DFT results

With r2SCAN, we obtain for Ti_{Sc} in orthorhombic Sc2S2Se in Immm, No. 71 (1 in every 18 substituted) (remark: doubtful) a calculated largest E_g near the Fermi energy of 0.853 eV and a calculated energy gap between occupied and unoccupied states of 0.405 eV. With mBEEF, we obtain for a nanosheet of monoclinic TiHf3S5Se3 in Cm, No. 8 (number of layers: 1) an ionization energy of 6.43 eV. With r2SCAN, we obtain for N_{S} (site 3 of 4) in a sheet of Sn3GeS4Se4 (1 in every 12 substituted) a cell length a of 3.638 Å, a b lattice parameter of 12.74 Å, a vertical distance between the top and bottom atoms of 3.475 Å, an average distance from the impurity site to the 3 nearest atoms of 2.113 Å and a relative variation of the area per atom of -1.947 %. Calculations on Pb_{In} in orthorhombic BiInAu4 in Cmcm, No. 63 (25% Pb doping) with r²SCAN-L (remark: doubtful) yield a DOS near E_F (about ±0.4 eV) of 0.335 states/eV per atom. With HSEsol, we obtain for a (010)-oriented surface of orthorhombic GaIn2Mg3 in Cmmm, No. 65 (13.6 Å thin film) (remark: doubtful) a DOS near E_F (about ±0.2 eV) of 0.327 states/eV per atom. Calculations on Mg4Pt2PdZn in C2/m with PBEsol yield a DOS near E_F (about ±0.4 eV) of 0.334 states/eV per atom. With HSE06, we obtain for a (010)-oriented surface of monoclinic InAgMg2S4 in Cm, No. 8 (6.1 Å thin film) a surface energy γ of 0.51 J/m2. Calculations on a (0001) surface slab of Co5Ru2 (approximately 14 Å thick, {111} in cubic notation, with copper replacing the outermost ruthenium) with PBEsol yield a nearest-neighbor distance averaged over all atoms of 2.444 Å, a vertical distance between the top and bottom atoms of 11.79 Å and a nearest-neighbour separation between a substitutional atom and the host film of 2.500 Å. Calculations on Ag_{P} (q = 0) in tetragonal Ag2NaPS4 in I-42m, No. 121 (32-atom supercell, referenced to the pure elements) with r²SCAN+D3(BJ)-ATM (remark: doubtful: it includes the strain energy of another functional's geometry) yield an E_form of 4.68 eV. With EAM (force field), we obtain for a (11-20)-oriented surface of rhombohedral MoTa7 in R-3m, No. 166 (9.2 Å thin film) a surface energy γ of 2.03 J/m2. With r²SCAN+SOC, we obtain for the (10-10) surface of Nb2Ru in P-3m1 (3.9 Å film) a DOS near E_F (about ±0.2 eV) of 1.206 states/eV per atom. Calculations on monoclinic In2Bi2Sb2Te9 in C2/m, No. 12 with HSE06+D3(BJ) yield a calculated energy band gap of 0.28 eV. With PBEsol, we obtain for Cl substituting for S (site 1 of 4) in Cd5ZnS4Se2 in P1 (1 in 8) a substitutional energy of 0.65 eV. Calculations on monoclinic NbAlO4 with SCAN yield a calculated lowest direct bandgap of 4.278 eV. With r2SCAN, we obtain for a (010) surface slab of Pd5Fe (about 11 Å thick, with nickel in place of the outermost palladium) a total magnetic moment per atom of 0.97 μB/atom. Calculations on Ni_{Ti} (q = 0) (site 2 of 2) in tetragonal Ni4Ti3As4 in I-42m, No. 121 (33-atom supercell, referenced to the pure elements) with PBEsol yield an E_form of 3.37 eV. With PET-OMat-S+D3(BJ) (machine-learned potential), we obtain for Sr3SSe2 in P-3m1 an isotropic shear modulus μ (Hill approximation) of 30.41 GPa, an E_VRH of 74.74 GPa, a single-crystal elastic constant C11 of 83.63 GPa, a single-crystal elastic constant C12 of 22.41 GPa, a single-crystal elastic constant C13 of 31.35 GPa and a single-crystal elastic constant C33 of 75.92 GPa. Calculations on Y2Cd2AlGa in Amm2 with PET-OMat-S (machine-learned potential) yield a ΔH_mix relative to YCdAl (P63/mmc) and YCdGa (P63/mmc) of 0.170 meV per atom. With LDA, we obtain for monoclinic Ni3Co3La3As5P in P2, No. 3 (long dopant–dopant distance) (remark: doubtful: it includes the strain energy of another functional's geometry) a pair binding energy (negative = bound) of 0.164 eV. With MS0, we obtain for W_{Ti} in L12 Rh3Ti (1 in every 8 substituted) a DOS near E_F (about ±0.4 eV) of 0.644 states/eV per atom. Calculations on V_{S} (q = 0) (site 2 of 4) in monoclinic MnS2 in Pm, No. 6 (24-atom host supercell, Mn-rich regime) with r²SCAN+rVV10 (remark: doubtful: it includes the strain energy of another functional's geometry) yield an E_form of 0.19 eV. With optB88-vdW, we obtain for the (11-20) surface of CoPtNiSi3 in R3m (3.7 Å film) (remark: doubtful: the cells may differ in a second way, such as a distortion that only some of them made, so their differences needn't come from the stated change) a workfunction of 4.76 eV. With r2SCAN, we obtain for monoclinic TaAs2 in C2/m, No. 12 a calculated energy band gap of 0.00 eV. With rMS-RPBEl, we obtain for a (100)-oriented surface of tetragonal PdPt2Ti2 in P4/mbm, No. 127 (3.6 Å thin film) a DOS near E_F (about ±0.2 eV) of 1.226 states/eV per atom. Calculations on hexagonal CoTi5 in P6_3/mmc, No. 194 with HSE06 yield a calculated energy band gap of 0.00 eV. Calculations on a (10-10)-oriented surface of hexagonal Rh2Cr in P-62m, No. 189 (6.1 Å thin film) with PBEsol yield a calculated energy band gap of 0.00 eV. Calculations on a (010)-oriented surface of monoclinic CrLaOSe2 in C2/m, No. 12 (7.7 Å thin film) with r2SCAN yield a surface energy γ of 1.00 J/m2. Calculations on a (100)-oriented surface of tetragonal TaNa2CsS4 in I-42m, No. 121 (10.8 Å thin film) with HSE06 yield a calculated energy band gap of 3.40 eV. Calculations on Cu_{Mn} in Heusler GaIr2Mn (1 in every 8 substituted) with BEEF-vdW yield a DOS near E_F (about ±0.4 eV) of 0.592 states/eV per atom, an electron spin polarization in an energy window around E_F of 65.17 %, a M_tot per cell of 28.3 μ_B and a maximum local spin moment of 3.449 μ_B. Calculations on orthorhombic GaCsH4 in Pnma, No. 62 with HISS yield a calculated largest E_g near the Fermi energy of 6.645 eV and a calculated energy gap between occupied and unoccupied states of 6.645 eV. Calculations on tetragonal NiIr4Ru4 in I4/mmm, No. 139 with PBEsol yield a single-crystal elastic constant C33 of 565.3 GPa, a single-crystal elastic constant C44 of 256.4 GPa, a Poisson's ratio (Hill) of 0.245, a longitudinal wave velocity of the polycrystalline aggregate of 6.096 km s⁻¹, a shear sound speed (polycrystalline) of 3.540 km s⁻¹ and a Debye temperature (elastic) of 492.6 K. With PBEsol, we obtain for monoclinic CuLaSrSe3 in P2_1/m, No. 11 a compression modulus of 49 GPa.